According to AM05, HfZr2C3 in P-3m1 has a ΔEf of -0.93 eV atom⁻¹. At the PBEsol level, bcc Cr shows an electronic density of states near the Fermi level (within about 0.4 eV) of 0.740 states/eV per atom, a shear modulus (VRH average) of 132.2 GPa, a Hill-averaged Young's modulus of 343.4 GPa, a single-crystal elastic constant C11 of 537.7 GPa, a single-crystal elastic constant C12 of 157.5 GPa and a single-crystal elastic constant C44 of 103.3 GPa. Experimentally, it has a shear modulus of 115.4 GPa, a Young's modulus of 279.1 GPa (293 K), a C11 of 350 GPa (bcc), a C12 of 67.8 GPa (single crystal, 293 K) and a C44 of 99 GPa (bcc, 298 K). According to PW91, zinc-blende ZnSe in F-43m (+0.75% biaxial strain in the (001) plane) has a directional harmonic mean hole mass ⟨1/mh*⟩⁻¹ of 0.212 m₀, an energy relative to the unstrained structure of 0.543 meV per atom and a direction-averaged in-plane stress σip (positive for tension) of 0.546 GPa. When unstrained ZnSe (zincblende, F-43m) is measured, the hole mass is 0.6 m_e (300 K). According to r2SCAN, SiO2 in Cc has a minimum distance from O to its nearest neighbors of 1.603 angstrom and a longest O bond length in the first coordination shell of 1.616 angstrom. According to PBE+D3(BJ), ordered Cd0.5Zn0.5S in P-4m2 ((001)-plane biaxial strain: -1.2%) has a lowest zone-centre optic mode frequency (negative when imaginary) of 52.21 cm-1. According to PBEsol, rock-salt ZrN in Fm-3m (at p = 10 GPa) (remark: doubtful) has an electron-phonon resistivity at 300 K of 9.7 μΩ·cm. As measured, ZrN (NaCl type, Fm-3m) at ambient pressure has a resistivity of 13.6 μΩ cm (298 K). According to PET-OMAD-S (machine-learned potential), MgZnSn in F-43m has a volume of 21.3 Å3/atom. According to PBE+rVV10L, Ti2CuAl in P3m1 has an electronic density of states near the Fermi level (within about 0.2 eV) of 0.582 states/eV per atom and a mean magnitude of the group velocity on the Fermi surface of 2.650 10⁵ m/s.